Task: estimate the PBE0-D4//rev-vdW-DF2 result for gaseous Cu3(C5HF6N2)3 in the saturated vapor over solid Cu3(C5HF6N2)3 (C5HF6N2 has SMILES FC(F)(F)c1cc(C(F)(F)F)[n-]n1) (molecular crystal, space group P-1, 2 formula units per primitive cell) (remark: the same calculation in rev-vdW-DF2 missed its lab check on differences between like compounds; melting and decomposition are ignored; this method overstates metal-organics' vapor pressures, on average over tenfold; a very soft mode may overstate the entropy and pressure).
Answer: vapor mole fraction yi at P_sat = 1 Torr 1